Calculated properties

TeO2 (space group P21/c)
functional: DFT-r2SCAN
density-of-states mass of the electrons: 0.77 mₑ
electron mass in the lightest direction: 0.36 mₑ
electron mass in the heaviest direction: 1.44 mₑ
electrons' distance to the next band at their edge: 0.83 eV
density-of-states mass of the holes: 1.27 mₑ
hole mass in the lightest direction: 0.73 mₑ

rhombohedral GeAsSe (space group R-3m)
functional: DFT-HSE06
computed band gap: 0.00 eV

monoclinic SrGaAlO$_{4}$ (space group P2$_{1}$)
functional: DFT-r2SCAN
electron effective mass: 0.42 m_e

Re2Co (space group P63/mmc)
functional: DFT-PBE
largest atomic moment: 0.33 μB
magnetisation: 0.00 T
size of the spin polarisation at Fermi level: 0.0 %
lead of parallel spins over the best other order: -1 meV per magnetic atom

cubic NiSb$_{3}$ (space group Im-3)
functional: r²SCAN with the coupling to phonons
Sommerfeld coefficient γ in r2SCAN: 7.91 mJ/(mol K²)

monoclinic Sr$_{3}$As$_{10}$P$_{4}$ (space group P2$_{1}$/c)
functional: DFT-HSE06
computed least direct gap: 1.87 eV

HfZrNi (space group Fmmm)
functional: DFT-r2SCAN
density: 10.10 g/cm³
energy above competing phases: 19 meV/atom
cohesive energy: 5.88 eV/atom
states at Fermi level: 0.76 per eV per atom

tetragonal CaZn$_{2}$Si$_{2}$ (space group I4/mmm)
functional: DFT-r2SCAN
density: 4.22 g/cm³
energy above competing phases: 10 meV/atom
cohesive energy: 3.21 eV/atom
states at Fermi level: 0.15 per eV per atom